Calculated properties

At the LDA+SOC level, Ga3N2Sb in P3m1 shows a calculated band gap of 0.00 eV.